[PBEsol ΔSCF on r2SCAN+rVV10 geometries] dried amorphous SiO2, with strained, exposed Si and 1.4 free OH per nm², C atom (in C5H7O2; bonded to O and 2 C; one of 2 alike) of reacted acetylacetone (enol) (split into C5H7O2 (on Si) and H (on O)), coverage 0.69 per nm² (remark: not checked against measurements; one small patch, and a learned potential made the glass; the surface is metastable, as it has a lower form; other products may be lower; less sure, as electrons probably drifted into a level that the hole pulls down): C 1s core-level shift (CLS) vs. C bonded to O and 2 C in gas-phase Hacac (C–O 1.25 Å, C–C 1.43–1.50 Å) = 0.64 eV
[RPBE ΔSCF on r2SCAN+rVV10 geometries] bare Ir(111), C atom (in CO; bonded to O, and to Ir of the surface) of the adsorbed product of the step Ni(CO)4 → Ni(CO)3* + CO*, coverage 0.98 per nm² (remark: not checked against measurements; the product may have lower forms): C 1s BE shift (adsorbate-free surface WF added, ref. C bound to O and Ni in Ni(CO)4 gas) = -2.39 eV
[HSE06 ΔSCF on r2SCAN+rVV10 geometries] hydroxylated anatase TiO2(001), with 4.7 terminal OH per nm², C atom (bonded to 2 H and 2 C; one of 2 alike) of intact adsorbed trimethyl(pyrrolidino)silane, coverage 0.78 per nm² (remark: not checked against measurements; the real surface's full reconstruction is left out; at best metastable, as a reacted form is lower): core-level C 1s binding-energy shift (relative to C bonded to 2 H and 2 C in gaseous SiMe3(NC4H8)) = -0.32 eV
[r2SCAN ΔSCF on r2SCAN+rVV10 geometries] hydroxylated α-Al2O3(0001) surface with 15.3 bridging OH groups per nm², C atom (in a molecule with no bond to the surface; bonded to 3 H and N; one of 6 alike) of intact adsorbed ZrCp(NMe2)3, at a coverage of 0.73/nm² (remark: not checked against measurements): C 1s CLS w.r.t. C coordinated to 3 H and 1 N in the free CpZr(NMe2)3 molecule = -1.22 eV, initial-state part of the C 1s shift (relative to C bonded to 3 H and N in gaseous ZrCp(NMe2)3) = -0.33 eV, final-state contribution to the C 1s core-level binding-energy shift relative to C bonded to 3 H and N in gas-phase ZrCp(NMe2)3 = -0.89 eV
[PBEsol ΔSCF on r2SCAN+rVV10 geometries] bare AlN (10-10) substrate, C atom (bonded to 2 H, N and C; C-N 1.51 Å, C-C 1.52 Å) of intact adsorbed Hf(NEtMe)4, at a coverage of 0.59/nm² (remark: not checked against measurements; partly dissociated, with a bond stretched by over 18%; at best metastable, as a reacted form is lower): ΔBE(C 1s) vs. gas-phase TEMAHf (reference C bonded to 2 H, N and C) = -0.57 eV
[PBEsol ΔSCF on r2SCAN+rVV10 geometries] p(2×2)-O/Pt(111) (0.25 ML, fcc hollow), C atom (in C9H9O3Ru; bonded to 2 H, C and Ru; C-C 1.44 Å, C-Ru 2.21 Å) of the adsorbed product of the step Ru(dmbd)(CO)3 → C9H9O3Ru* + H* (Ru(dmbd)(CO)3 dissociates at a C-H bond of one of the diene's methyls; dmbd = 2,3-dimethylbutadiene), at a coverage of 0.94/nm² (remark: not checked against measurements; the program warned about the relaxation's electronic state; the product may have lower forms): core-level C 1s binding-energy shift (relative to C bonded to 2 H, C and Ru in gaseous Ru(dmbd)(CO)3, after adding the adsorbate-free surface's work function) = -0.79 eV
[PBEsol ΔSCF on r2SCAN+rVV10 geometries] β-Si3N4(0001) (6.0 NH2/nm², 6.0 NH/nm²), C atom (in C12H29N3Ta; bonded to N and 3 C) of the adsorbed product of the step N-H* + Ta(NtBu)(NEt2)3 → N-Ta(NtBu)(NEt2)2* + HNEt2, at a coverage of 0.67/nm² (remark: not checked against measurements; the product may have lower forms): core-level C 1s binding-energy shift (relative to C bonded to N and 3 C in gaseous Ta(NtBu)(NEt2)3) = -0.72 eV
[PBEsol ΔSCF on r2SCAN+rVV10 geometries] clean Cu(111), C atom (bonded to 2 H and 2 C; one of 2 alike) of intact adsorbed tricarbonyl(1,3-cyclohexadiene)ruthenium, at a coverage of 1.14/nm² (remark: not checked against measurements; partly dissociated, with a bond stretched by over 18%; at best metastable, as a reacted form is lower; a charge-transfer final state, so the main line may lie higher): core-level C 1s binding-energy shift (relative to C bonded to 2 H and 2 C in gaseous Ru(chd)(CO)3, after adding the adsorbate-free surface's work function) = -0.90 eV
[r2SCAN ΔSCF] 4H-carborundum, oxygen-on-carbon substitution paired with a magnesium-on-silicon substitution, 4H polytype, charge 0, on the Si site with 4 C at 1.88 to 1.89 Å and the C site with 4 Si at 1.88 to 1.90 Å, atom: C with 3 Si at 1.80 to 1.82 Å and 1 Mg at 2.06 Å, 2.1 Å from the defect (remark: such values missed their lab check): carbon 1s core-electron binding energy minus its value at the same site in the defect-free lattice = -1.25 eV, C 1s core-level binding energy shift relative to the average over C sites in the perfect crystal = -1.27 eV, initial-state contribution to the C 1s core-level shift relative to the same site in the perfect crystal = -1.25 eV, final-state term of the C 1s CLS (referenced to the equivalent site in the defect-free bulk) = 0.00 eV
[r2SCAN ΔSCF on r2SCAN+rVV10 geometries] bare monoclinic ZrO2(-111), C atom (bonded to 3 H and C; one of 2 alike) of intact adsorbed iPrOH, coverage 0.75 per nm² (remark: not checked against measurements): C 1s chemical shift with respect to C bonded to 3 H and C in isopropyl alcohol vapor, averaged over 2 atoms = -0.37 eV, initial-state part of the C 1s shift (relative to C bonded to 3 H and C in gaseous iPrOH, a mean over 2 such atoms) = 0.69 eV, final-state (screening) part of the C 1s shift (relative to C bonded to 3 H and C in gaseous iPrOH, a mean over 2 such atoms) = -1.06 eV
[PBEsol ΔSCF on r2SCAN+rVV10 geometries] hydroxyl-covered monoclinic HfO2(-111) with OH densities of 2.3 nm⁻² (terminal) and 2.3 nm⁻² (bridging), C atom (bonded to 3 H and N; one of 6 alike) of intact adsorbed Al(NMe2)3, at a coverage of 0.76/nm² (remark: not checked against measurements): C 1s core-level shift vs. C bonded to 3 H and N in gaseous tris(dimethylamido)aluminum = -1.37 eV
[RPBE ΔSCF on r2SCAN+rVV10 geometries] bare Mo(110), C atom (in C6H18HfN3; bonded to 3 H and N; C-N 1.45 Å) of the adsorbed product of the step Hf(NMe2)4 → Hf(NMe2)3* + NMe2*, coverage 0.89 per nm² (remark: not checked against measurements; the product may have lower forms; the hole is probably overscreened in this small cell; a charge-transfer final state, so the main line may lie higher): core-level C 1s binding-energy shift (relative to C bonded to 3 H and N in gaseous Hf(NMe2)4, a mean over 8 such atoms, after adding the adsorbate-free surface's work function) = -0.54 eV
[PBEsol ΔSCF on r2SCAN+rVV10 geometries] Br-terminated Si(100)-(2×1) (one Br per dimer atom), C atom (in C2H6Al; bonded to 3 H and Al; one of 2 alike) of reacted AlMe3 (split into C2H6AlBr (with Br from the slab, with no bond to the surface) and CH3 (on Si)), at a coverage of 0.85/nm² (remark: not checked against measurements; other products may be lower): C 1s CLS (reference: C bonded to 3 H and Al in TMAl gas) = -0.83 eV
[r2SCAN ΔSCF] hexagonal boron nitride, oxygen-on-nitrogen substitution paired with a carbon-on-nitrogen substitution, at the measured lattice, charge 0, atom: C with 3 B at 1.43 to 1.48 Å, part of the defect (remark: such values missed their lab check): C 1s core-level shift with respect to C_N in the -1 charge state = 1.36 eV, C 1s BE shift due to initial-state effects, relative to the C-on-N defect at q = -1 = 1.30 eV, final-state contribution to the C 1s core-level shift relative to C on the N site in charge state -1 = 0.06 eV
[PBEsol ΔSCF on HSE06 geometries] SiO2 on a 4H-SiC(11-20) substrate, C atom (bonded to 3 Si at 1.77 to 1.78 Å; 2.1 Å from the defect's centre; 2.0 Å into the 4H-SiC from the interface) at a Si vacancy (charge -3; spin moment 1 μB; 3.8 Å into the 4H-SiC from the interface) in a stack (remark: atoms' shifts narrowly missed their lab check; one small model of the interface; the mean of any spin-split line): C 1s core-level shift relative to the mean binding energy inside defect-free 4H-SiC = -2.81 eV
[PBEsol ΔSCF on r2SCAN+rVV10 geometries] bare MgO (100) substrate, C atom (bonded to 3 F and C; C-F 1.32 to 1.37 Å, C-C 1.54 Å) of intact adsorbed hexafluoroacetylacetone (enol), at a coverage of 0.71/nm² (remark: not checked against measurements; at best metastable, as a reacted form is lower; a bond of the surface opens; less sure, as electrons probably drifted into a level that the hole pulls down): C 1s binding energy shift relative to gas-phase Hhfac (C bonded to 3 F and C, at 1.32, 1.34, 1.35 and 1.54 Å from its heavy neighbors) = -1.92 eV
[HSE06 ΔSCF on r2SCAN+rVV10 geometries] bare GaAs (110) substrate, C atom (in C6H14N; bonded to 3 H and C; one of 4 alike) of the adsorbed product of the step SiH3(NiPr2) → SiH3* + NiPr2*, at a coverage of 0.74/nm² (remark: not checked against measurements; the product may have lower forms): BE(C 1s) − BE(C 1s, C bonded to 3 H and C in SiH3(NiPr2) gas) = -1.36 eV
[RPBE ΔSCF on r2SCAN+rVV10 geometries] clean Rh(111), C atom (bonded to O and 3 C) of intact adsorbed tBuOH, at a coverage of 1.01/nm² (remark: not checked against measurements): core-level C 1s binding-energy shift (relative to C bonded to O and 3 C in gaseous tBuOH, after adding the adsorbate-free surface's work function) = -0.52 eV
[RPBE ΔSCF on r2SCAN+rVV10 geometries] bare NiAl(110), C atom (bonded to H and 2 C, and to Ni of the surface) of adsorbed MgCp2 (with a ligand detached from its metal), coverage 1.08 per nm² (remark: not checked against measurements; partly dissociated, with a bond stretched by over 18%): core-level C 1s binding-energy shift (relative to C bonded to H, 2 C and Mg in gaseous MgCp2, after adding the adsorbate-free surface's work function) = -1.24 eV
[RPBE ΔSCF on r2SCAN+rVV10 geometries] clean Pd(111), C atom (in CH3; bonded to 3 H, and to Pd of the surface) of the adsorbed product of the step AlMe3 → AlMe2* + Me*, at a coverage of 0.95/nm² (remark: not checked against measurements; the product may have lower forms): vacuum-referenced C 1s BE shift (adsorbate-free substrate's work function added) from the vapor-phase AlMe3 value for C with bonds to 3 H and Al = -1.35 eV
[r2SCAN ΔSCF on r2SCAN+rVV10 geometries] Si0.5Ge0.5(100)-(2×1) slab whose dimer atoms each carry one Cl, C atom (bonded to 3 H and N; C-N 1.45 Å; one of 6 alike) of intact adsorbed Hf(NMe2)4, at a coverage of 0.82/nm² (remark: not checked against measurements; one random arrangement of the alloy; at best metastable, as a reacted form is lower): core-level C 1s binding-energy shift relative to C bonded to 3 H and N in gaseous Hf(NMe2)4, a mean over 8 such atoms = 0.11 eV, initial-state term of the C 1s BE shift, ref. C bonded to 3 H and N in gaseous Hf(NMe2)4 (average of 8 such atoms) = 1.19 eV, ΔBE_final(C 1s) vs. gas-phase TDMAHf, C with 3 H and N neighbours, mean over 8 such atoms = -1.08 eV
[r2SCAN ΔSCF on r2SCAN+rVV10 geometries] bare TiN (100) substrate, C atom (bonded to 2 H, and to N and Ti of the surface) of intact adsorbed CH2, at a coverage of 0.86/nm² (remark: not checked against measurements): C 1s BE shift from C with 4 bonded H neighbors in CH4 vapor (WF of the adsorbate-free surface added) = -3.33 eV, initial-state C 1s binding energy shift (vs. C bound to 4 H in gaseous CH4, work function of the adsorbate-free surface added) = 0.77 eV, final-state (FS) term of the C 1s CLS (ref. C bound to 4 H in CH4 gas, adsorbate-free surface WF added) = -4.10 eV
[PBEsol ΔSCF on r2SCAN+rVV10 geometries] hydroxylated (0001) slab of hexagonal La2O3 (OH coverage: 10.0 nm⁻²), C atom (bonded to O and 2 C, and to O of the surface) of intact adsorbed hexafluoroacetylacetone (enol), at a coverage of 0.83/nm² (remark: not checked against measurements; one of several forms of this termination; the surface is metastable, as it has a lower form; a bond of the surface opens; a little less sure, as it converged slowly): C 1s binding energy shift relative to C bonded to O and 2 C in gas-phase Hhfac (heavy-atom neighbors at 1.23, 1.43 and 1.54 Å) = -2.42 eV
[RPBE ΔSCF on r2SCAN+rVV10 geometries] clean W(110), C atom (bonded to 2 H and C, and to 2 W of the surface) of intact adsorbed C2H4, at a coverage of 0.88/nm² (remark: not checked against measurements): work-function-corrected C 1s BE shift (adsorbate-free surface Φ added) relative to C bonded to 2 H and C in gas-phase C2H4 = -1.96 eV